At the HSE level, the (1 1 0) surface plane of Ag4Au4Pd (space group #139) (12.2 Å film) shows a theoretical band gap of 0.00 eV.
At the HSE level, the (1 0 0) surface plane of ordered GaAs0.5Sb0.5 (space group #4) (3.8 Å film) shows a theoretical band gap of 1.02 eV. When bulk GaAs0.5Sb0.5 (alloy, F-43m) is measured, the band gap is 0.81 eV.
At the GGA-PBEsol level, the (11-20) surface plane of Zn5SSe3Te (space group #160) (4.0 Å film) shows a theoretical band gap of 2.51 eV.
At the optPBE-vdW level, Al3Ga2Hf (space group #115) shows a theoretical band gap of 0.00 eV.